Computed values

Q: What does ωB97X-D3(BJ) give for the gas-phase oxidative addition Mo(CH2CHCHCH2)2 + H2 → MoH2(CH2CHCHCH2)2?
A: The transition-state entropy at 298 K and 1 bar (relative to the separated reactants, triplet path, step 2 of 2) is -110.0 J/(mol K) and the zero-point contribution to the transition-state enthalpy (relative to the separated reactants, triplet path, step 2 of 2) is 9.0 kJ/mol.

Task: estimate the ωB97X-D3(BJ) result for the gas-phase silylation Ta(N(CH3)2)5 + SiH2Cl2 → Ta(N(CH3)2)4(SiHCl2) + HN(CH3)2.
Answer: transition-state entropy at 298 K and 1 bar (relative to the separated reactants, singlet path, step 1 of 2) -164.0 J/(mol K) and zero-point contribution to the transition-state enthalpy (relative to the separated reactants, singlet path, step 1 of 2) -2.3 kJ/mol

Task: estimate the ωB97X-D3(BJ) (ωB97X-V for some structures) result for the insertion WF6(g) + GeH2(g) → W(GeH2F)F5(g).
Answer: transition-state entropy at 298 K and 1 bar (relative to the separated reactants, singlet path, step 2 of 2) -144.5 J/(mol K) and zero-point contribution to the transition-state enthalpy (relative to the separated reactants, singlet path, step 2 of 2) 13.0 kJ/mol

Task: estimate the ωB97X-D3(BJ) result for the gas-phase ligand exchange Ru(acac)2(CO)2 + AlCl3 → Ru(acac)Cl(CO)2 + Al(acac)Cl2 (acac: acetylacetonate).
Answer: transition-state entropy at 298 K and 1 bar (relative to the separated reactants, singlet path, step 2 of 2) -209.4 J/(mol K) and zero-point contribution to the transition-state enthalpy (relative to the separated reactants, singlet path, step 2 of 2) 5.3 kJ/mol

Task: estimate the ωB97X-D3(BJ) result for the gas-phase protolysis Ru(dmpd)2 + HI → Ru(dmpd)I + Hdmpd (Hdmpd: 2,4-dimethyl-1,3-pentadiene, dmpd: 2,4-dimethylpentadienyl).
Answer: transition-state entropy at 298 K and 1 bar (relative to the separated reactants, singlet path, step 1 of 2) -150.5 J/(mol K) and zero-point contribution to the transition-state enthalpy (relative to the separated reactants, singlet path, step 1 of 2) 4.5 kJ/mol